First-principles data

We ran PBE+D3 on spinel MnCr2S4 (Fd-3m) (remark: D3 may have made this false) and found that its lattice constant a is 9.976 Å. Experiment gives it a = 10.129 Å (spinel).